{"formula": "CsZnAs", "sg": "P-6m2", "xc": "DFT-HSE06", "calculated widest gap near the Fermi level [eV]": 1.046, "calculated gap between filled and empty levels [eV]": 1.046}